Computed values

Within PET-OMAD-S (machine-learned potential), AlB3P4 in P3m1, no. 156 is found to have an isotropic shear modulus μ (Hill approximation) of 84.98 GPa, a Hill Young's modulus EH of 208.6 GPa, a C11 of 226.7 GPa, a C12 of 61.45 GPa, a C13 of 61.14 GPa and a C33 of 347.6 GPa.
Within PET-OMAD-S (machine-learned potential), AgLi2Sn in F-43m, no. 216 is found to have an isotropic shear modulus μ (Hill approximation) of 22.21 GPa, a Hill Young's modulus EH of 58.35 GPa, a C11 of 61.35 GPa, a C12 of 47.50 GPa, a C44 of 45.91 GPa and a Hill-averaged Poisson ratio of 0.313.